We ran r2SCAN+rVV10 on a short-circuited W(110)/wurtzite Al₀.₆₇Sc₀.₃₃N(0001)/W(110) capacitor (8 cation planes thick, ordered alloy with zigzag chains of the rarer cation, bcc W strained to fit the film, abrupt single-domain model, polarized from bottom to top, with one N moved from the film's outermost layer into the electrode at the bottom interface, one per 83 Å², neutral cell, planes counted from the interface that the polarization points away from) (remark: not checked against measurements) and found that its avg. cation Bader charge, cation plane no. 1 is 2.11 e, its avg. cation Bader charge, cation plane no. 2 is 2.23 e, its avg. cation Bader charge, cation plane no. 3 is 2.23 e, its avg. cation Bader charge, cation plane no. 4 is 2.22 e, its avg. cation Bader charge, cation plane no. 5 is 2.22 e and its avg. cation Bader charge, cation plane no. 6 is 2.22 e.

We ran r2SCAN+rVV10 on a shorted capacitor of polar (Pca21) Hf0.5Zr0.5O2 (001) between Si-ended CoSi2(001) electrodes (8 cation planes thick, ordered alloy, fluorite-type CoSi2 strained to fit the film, abrupt single-domain model, polarization counted from cubic fluorite, with 1/2 F added for each outermost cation at its top interface, polarized toward the top interface, planes counted from the interface that the polarization points away from) (remark: not checked against measurements; the electrode is strained by up to 5.1%) and found that its avg. cation Bader charge, cation plane no. 1 is 2.58 e, its avg. cation Bader charge, cation plane no. 2 is 2.67 e, its avg. cation Bader charge, cation plane no. 3 is 2.67 e, its avg. cation Bader charge, cation plane no. 4 is 2.67 e, its avg. cation Bader charge, cation plane no. 5 is 2.67 e and its avg. cation Bader charge, cation plane no. 6 is 2.67 e.